adsorbate-free W(110), surface W atom (bonded to H and 10 W, and to C of the adsorbate; level with the adsorbate-free surface's top heavy atom) beside intact adsorbed Pt(MeCp)Me3, coverage 0.88 per nm² by r2SCAN on r2SCAN+rVV10 geometries (remark: partly dissociated, with a bond stretched by over 18%; at best metastable, as a reacted form is lower) → ground-state q_Bader(W) 0.15 e, q_Bader(W) with the core hole (hole charge included) -0.44 e